Calculated properties

Q: What does DFT (PBEsol) give for an arsenic-on-silicon substitution (As<sub>Si</sub>) (site 1 of 5) in Ge<sub>3</sub>Si<sub>5</sub> (Pm, no. 6) (1 out of 20)?
A: The substitution energy E<sub>sub</sub> is 0.52 eV.

Task: estimate the DFT (PBE) result for Li2CO3 (C2/m).
Answer: formation enthalpy -1.83 eV atom⁻¹
When Li2CO3 (C2/c) is measured, the formation enthalpy is -1215.9 kJ/mol (298 K).